Within r2SCAN+rVV10, trigonal PSi in P-3m1 is found to have a layer electron affinity of 4.17 eV, a layer thickness between outermost nuclei of 4.32 Å, a layer strain when freed of -0.2 %, a layer spacing in the crystal of 7.69 Å and a shortest contact between layers of 3.95 Å.
monoclinic PtS₄Sn in C2/m was studied in r2SCAN+rVV10, where its layer electron affinity equals 4.96 eV, its layer thickness between outermost nuclei equals 2.81 Å, its layer spacing in the crystal equals 5.60 Å and its shortest contact between layers equals 3.57 Å.
rhombohedral ClLaPt in R-3m was studied in r2SCAN+rVV10, where its layer electron affinity equals 3.94 eV, its layer thickness between outermost nuclei equals 7.53 Å, its layer strain when freed equals -0.9 %, its layer spacing in the crystal equals 9.88 Å and its shortest contact between layers equals 3.54 Å.
Within r2SCAN+rVV10, rhombohedral I₈Pb₃Sr in R-3m is found to have a layer electron affinity of 3.58 eV, a layer thickness between outermost nuclei of 3.72 Å, a layer strain when freed of 0.0 %, a layer spacing in the crystal of 7.04 Å and a shortest contact between layers of 4.26 Å.
Within r2SCAN+rVV10, rhombohedral Cl₃Re in R-3m is found to have a layer electron affinity of 5.50 eV, a layer thickness between outermost nuclei of 6.86 Å, a layer strain when freed of -0.5 %, a layer spacing in the crystal of 6.77 Å and a shortest contact between layers of 3.51 Å.
Within r2SCAN+rVV10, monoclinic AlF₄Ga in C2/m is found to have a layer electron affinity of 1.70 eV, a layer thickness between outermost nuclei of 5.77 Å, a layer spacing in the crystal of 6.29 Å and a shortest contact between layers of 2.91 Å.
orthorhombic GeSeTe₃Zr in Cmc2₁ was studied in r2SCAN+rVV10, where its layer electron affinity equals 4.14 eV, its layer thickness between outermost nuclei equals 7.29 Å, its layer spacing in the crystal equals 7.83 Å and its shortest contact between layers equals 3.54 Å.
Within r2SCAN+rVV10, monoclinic Be₂(AsO₄)(OH)·2H₂O in P2₁/c is found to have a layer electron affinity of 1.50 eV, a layer thickness between outermost nuclei of 6.89 Å, a layer spacing in the crystal of 5.73 Å and a shortest contact between layers of 1.62 Å.
Within r2SCAN+U+rVV10, monoclinic Br₂CoF₂Tl₂ in C2/m is found to have a layer electron affinity of 2.90 eV, a layer net moment of 3 μB per formula unit, a layer thickness between outermost nuclei of 3.73 Å, a layer spacing in the crystal of 6.60 Å and a shortest contact between layers of 3.60 Å.
Within r2SCAN+rVV10, orthorhombic AsBrCdHg in Pmma is found to have a layer electron affinity of 3.93 eV, a layer thickness between outermost nuclei of 9.38 Å, a layer spacing in the crystal of 9.44 Å and a shortest contact between layers of 3.29 Å.
monoclinic CdCl₂FTl in P2₁/m was studied in r2SCAN+rVV10, where its layer electron affinity equals 2.95 eV, its layer thickness between outermost nuclei equals 4.37 Å, its layer spacing in the crystal equals 6.49 Å and its shortest contact between layers equals 3.42 Å.
orthorhombic Se₄SnZr in Cmc2₁ was studied in r2SCAN+rVV10, where its layer electron affinity equals 4.13 eV, its layer thickness between outermost nuclei equals 7.11 Å, its layer spacing in the crystal equals 7.69 Å and its shortest contact between layers equals 3.72 Å.